CsNi5SnSe2 (P4/mmm, No. 123) by DFT-PBE => magnetization M 0.00 μB per atom
KInCl2 (Cmcm) by r²SCAN+rVV10 => magnetization M 0.00 μB per atom
defect chalcopyrite HgIn2Te4 (I-4, No. 82) by r²SCAN+rVV10 => magnetization M 0.00 μB per atom
SrCu (P6_3/mmc, No. 194) by DFT (r2SCAN) => magnetization M 0.00 μB per atom
La2Ru2Al (P4/mbm, No. 127) by DFT (r2SCAN) => magnetization M 0.00 μB per atom
cubic CsHgCl3 (Pm-3m, No. 221) by r²SCAN+rVV10 => magnetization M 0.00 μB per atom
KAlSbH (P3m1, No. 156) by r²SCAN+rVV10 => magnetization M 0.00 μB per atom
MgTiIr2Sb2 (P-4m2, No. 115) by DFT (r2SCAN) => magnetization M 0.00 μB per atom
DyNiB12 (F-43m, No. 216) by DFT (r2SCAN) (remark: 4f moments left out) => magnetization M 0.00 μB per atom
RbCoO2 (R-3m) by r²SCAN+rVV10 => magnetization M 0.00 μB per atom
CsCu2ScBr6 (P1, No. 1) by r²SCAN+rVV10 => magnetization M 0.00 μB per atom
KSc2F7 (Cmmm) by DFT-PBEsol => magnetization M 0.00 μB per atom
TmAsS (Pnma, No. 62) by DFT (r2SCAN) (remark: 4f moments left out) => magnetization M 0.00 μB per atom
Cs2NiCuAs2 (Pmc2_1, No. 26) by DFT (r2SCAN) (remark: the magnetic order is undecided) => magnetization M 0.00 μB per atom
Li2BaTiS4 (I-42m) by r²SCAN+rVV10 => magnetization M 0.00 μB per atom
ScIr2 (P6_3/mmc, No. 194) by DFT (r2SCAN) => magnetization M 0.00 μB per atom
LaLuAg2Pb2 (P3m1, No. 156) by DFT (r2SCAN) => magnetization M 0.00 μB per atom
Hf3Os (Pm-3m) by DFT-PBE => magnetization M 0.00 μB per atom
ScAu2Ga (Fm-3m, No. 225) by r²SCAN+rVV10 => magnetization M 0.00 μB per atom
AcIr3B2 (Cmcm) by DFT (r2SCAN) => magnetization M 0.00 μB per atom
HfVCrGa4 (I-4m2, No. 119) by DFT (r2SCAN) => magnetization M 0.00 μB per atom
InRhV2O8 (C2/m, No. 12) by DFT (r2SCAN) => magnetization M 0.00 μB per atom
AcSBr (Pca2_1, No. 29) by r²SCAN+rVV10 => magnetization M 0.00 μB per atom
Ni2Ga2Si (P3m1, No. 156) by DFT (r2SCAN) => magnetization M 0.00 μB per atom
BaLuInTe4 (Pmc21) by r²SCAN+rVV10 => magnetization M 0.00 μB per atom
Ru2Os2B3 (R3m) by DFT (r2SCAN) => magnetization M 0.00 μB per atom
Rb2MgO2 (Ibam) by DFT (r2SCAN) => magnetization M 0.00 μB per atom
BaAlGeH (P3m1, No. 156) by r²SCAN+rVV10 => magnetization M 0.00 μB per atom
TaNbC2 (P6_3/mmc, No. 194) by DFT (r2SCAN) => magnetization M 0.00 μB per atom
Hf4RuHg (P4/mmm, No. 123) by r²SCAN+rVV10 => magnetization M 0.00 μB per atom
CrB-type strontium monogermanide by DFT-PBE => magnetization M 0.00 μB per atom
A-type Eu2O3 (P-3m1) by DFT (r2SCAN) => magnetization M 2.40 μB per atom